First-principles data

We ran DFT-PBEsol on ordered Cd0.75Hg0.25Te [#6] and found that its theoretical widest gap near the Fermi level is 0.240 eV and its theoretical gap between filled and empty levels is 0.240 eV. Experimentally, Cd0.75Hg0.25Te (alloy, F-43m) has an optical gap of 1.03 eV (film, electrodeposited, annealed at 300 C, optical absorption).

When Mn substituting for Ti (site 2 of 2) in Ti2HfCN2 [Imm2] (1 in 10) is calculated with DFT-PBEsol, the lattice constant a is 3.085 Å, the lattice constant b is 4.311 Å, the lattice constant c is 9.267 Å, the mean distance from the doped site to its 6 nearest neighbours is 2.172 Å and the change in volume per atom is -0.247 %.